Computed values

Formula & Theory & Adsorbate Ti–N bond length [angstrom] \\
\hline
Ti(CH3CH(CH3)O)(NH3) adsorbed on N/Ti-terminated TiN(100) & rev-vdW-DF2 & 2.21 \\